When Zr at the Ta position (ZrTa) in LiNbO3-type LiTaO3 is calculated with HSE06, the distance of the Zr atom from the lattice site, charge +3 is 0.17 Å.